Simulation summary

Formula & System & Theory & Remark & Hf 4f7/2 core-level binding energy (CLBE, from the surface's pre-adsorption vacuum level, aligned to one measured peak) [eV] \\
\hline
bare monoclinic-phase HfO2 (-111) substrate & surface Hf atom (bonded to 6 O, and to N of the adsorbate; 0.9 Å below the adsorbate-free surface's top heavy atom; one of 3 alike) beside the adsorbed product of the step Zr(NMe2)4 → Zr(NMe2)3* + NMe2*, coverage 0.76 per nm² & PBEsol ΔSCF on r²SCAN+rVV10 geometries & its lab check passed, but had no case like this; its calibration, in a metal, may not carry over; the product may have lower forms; less sure for a transition metal in a compound & 21.20 \\